| Crystal | Symmetry | System | Functional | Remark | Result |
|---|---|---|---|---|---|
| Mo(110) surface with a 1/2 ML (2×1) oxygen overlayer in threefold sites | - | surface Mo atom (bonded to O, H and 10 Mo; 1.2 Å below the adsorbate-free surface's top heavy atom; one of 2 alike) beside reacted SiH2(NHtBu)2 (split into C8H21N2Si (on O) and H (on Mo)), surface coverage 0.55 nm⁻² | r2SCAN on r2SCAN+rVV10 geometries | other products may be lower | net Bader charge of the molybdenum atom in the ground state 0.46 e; atoms-in-molecules (AIM) charge on Mo with the core vacancy present and its charge counted 0.01 e |
| clean wurtzite ZnO(10-10) | - | Mo atom (bonded to 2 O and 2 Cl, and to O of the surface) of intact adsorbed MoO2Cl2, surface coverage 0.75 nm⁻² | r2SCAN on r2SCAN+rVV10 geometries | partly dissociated, with a bond stretched by over 18%; at best metastable, as a reacted form is lower; less sure, as electrons probably drifted into a level that the hole pulls down | atoms-in-molecules (AIM) charge on Mo with the core vacancy present and its charge counted 2.21 e; gain in QTAIM electron population of the adsorbate due to the core hole (exaggerates the charge transfer) 0.58 |
| ruthenium (Ru) | P6<sub>3</sub>/mmc, no. 194 | brittle cleavage along a (0001) sheet of Mo solutes occupying Ru lattice sites, Mo at the cleaved surface after relaxation, Mo areal density 3.95 nm⁻², i.e. 1 per 4 in-plane primitive cells, uncharged cell, interlayer spacing 2.13 Å at the cut | DFT (r2SCAN) | - | Mo Bader charge 0.70 e; shortest Mo-Ru interatomic distance 2.581 Å; height of molybdenum relative to the outermost substrate atom -0.01 Å |
| AlN(10-10), with one OH on each top Al and one H on each top N | - | Mo atom (bonded to 2 O and 2 Cl, and to 2 O of the surface) of intact adsorbed MoO2Cl2, coverage 1.08 per nm² | r2SCAN on r2SCAN+rVV10 geometries | the surface is metastable, as it has a lower form | net Bader charge of the molybdenum atom in the ground state 2.57 e |
| platinum dialuminide (PtAl<sub>2</sub>) | Fm-3m, no. 225 | Mo incorporated on the Pt sublattice | DFT (r2SCAN) | - | Mo Bader charge -3.34 e; local magnetic moment on Mo 0 μ_B; relaxation volume 4.2 Å3; shortest Mo-Al interatomic distance 2.58 Å |
| interstitial Mo in amorphous ZrO<sub>2</sub> | - | charge q = 0, average of all cells | DFT (r2SCAN) | a learned potential made the glass; an electronic state is unsure | atoms-in-molecules charge of Mo at the migration TS 0.99 e; net spin moment at the transition state of migration 0.7 μ_B; first-neighbor distance of Mo at the saddle point for migration 1.96 Å; network deformation energy of the glass in the activated state of the diffusion hop 4.04 eV |
| purple plague (AuAl<sub>2</sub>) | Fm-3m, no. 225 | Mo incorporated on the Au sublattice | DFT (r2SCAN) | - | Mo Bader charge -3.75 e; local magnetic moment on Mo 0.4 μ_B; relaxation volume 5.7 Å3; shortest Mo-Al interatomic distance 2.58 Å |
| bare (111)-oriented nickel surface | - | Mo atom (in ClMoO2; bonded to 2 O and Cl, and to Ni of the surface) of the adsorbed product of the step MoO2Cl2 → MoO2Cl* + Cl*, surface coverage 1.20 nm⁻² | r2SCAN on r2SCAN+rVV10 geometries | the product may have lower forms | net Bader charge of the molybdenum atom in the ground state 1.91 e; atoms-in-molecules (AIM) charge on Mo with the core vacancy present and its charge counted 1.46 e; ground-state local spin moment of Mo -0.01 μ_B; local spin moment of Mo in the presence of the core hole -0.14 μ_B; gain in QTAIM electron population of the adsorbate due to the core hole (exaggerates the charge transfer) 1.18 |
| interstitial Mo in amorphous CaMgSi<sub>2</sub>O<sub>6</sub> | - | charge +3 e, most stable site in each amorphous cell, cell-averaged | DFT (r2SCAN) | a learned potential made the glass | q<sub>Bader</sub>(Mo) 1.92 e; total magnetization 3 μ_B |